Simulation summary

[isotropic Eliashberg theory in PBEsol] Cd1 Nb2 Ti1 (F-43m): superconducting transition temperature from isotropic Eliashberg theory = 5.2 K
[r2SCAN meta-GGA] pyroxene CaZnGe2O6: m*_DOS,e = 0.36 mₑ, minimum directional electron effective mass = 0.35 mₑ, effective electron mass mn* in the direction of largest mass = 0.38 mₑ, splitting between the lowest and next conduction bands at the conduction band minimum = 2.37 eV, hole density-of-states effective mass = 8.41 mₑ, minimum eigenvalue of the hole effective-mass tensor = 2.33 mₑ
[r2SCAN+U] Tl2Mn2O7 (Fd-3m): ρ_calc = 8.58 g cm⁻³, energy relative to competing phases = -29 meV/atom
[r2SCAN+rVV10] Al2 Sr1 Te4 (I422): maximum eigenvalue of the hole effective-mass tensor = 0.72 mₑ, separation ΔE between the top valence band and the next lower band at the hole band edge = 0.22 eV, smallest splitting between the lowest and next conduction bands near the conduction band minimum = 1.49 eV, minimum VB1–VB2 splitting over states near the VBM = 0.01 eV, electron Fermi surface complexity factor = 1.0
[the learned potential PET-MAD, at its own relaxed structure and not DFT's] Cd2InBS4 (I-42m): volume after relaxation with a machine learning potential = 21.33 A^3/atom, E_f (MLIP energies, MLIP-relaxed geometries) = -0.546 eV/atom, formation energy with respect to competing phases, with relaxations and energies from the same ML interatomic potential = 165 meV/atom
[r2SCAN with independent particles and HSE06's gap, at 589 nm] F6 Hg3 Sn1 (Pa-3): double refraction at 589 nm (if that is longer than the direct-gap wavelength) = 0.000
[HSE06 hybrid DFT] Tl2(C3H6)(B12H12) (P1): calculated minimum direct energy gap = 5.73 eV
[r2SCAN meta-GGA] Al1 Si1 Ti1 (Cmcm): ρ_calc = 3.83 g cm⁻³, energy relative to competing phases = 55 meV/atom, cohesion energy = 4.82 eV/atom, DOS(EF) = 0.37 per eV per atom
[r2SCAN+rVV10] CsSnBr3 (cesium tin tribromide) (Imma): ρ_calc = 4.28 g cm⁻³, cohesion energy = 3.09 eV/atom
[r2SCAN+rVV10, from the optical spectrum] Ni1 Rh2 Si2 Y1 (Imma): plasma frequency of the conduction electrons = 3.01 eV
[r2SCAN+rVV10] Ba3 F4 Sb2 Te4 (P3m1): total magnetic moment per atom = 0.00 μB/atom
[HSE06 hybrid DFT] Cr1 Ho2 O6 (C2/c) (remark: 4f levels left out): calculated minimum direct energy gap = 2.12 eV
[r2SCAN+rVV10] CaIn2P2 (P63/mmc): heat of formation = -0.77 eV/atom
[r2SCAN+rVV10] SrPtBi (P-6m2): ρ_calc = 9.89 g cm⁻³, energy relative to competing phases = 42 meV/atom, cohesion energy = 4.36 eV/atom, DOS(EF) = 0.44 per eV per atom
[r2SCAN meta-GGA] Al2 Si2 Y1 (P-3m1): total magnetic moment per atom = 0.00 μB/atom
[r2SCAN+rVV10] Bi2 Hg1 Pb5 (Pmmm): average volume per atom = 30.1 A^3/atom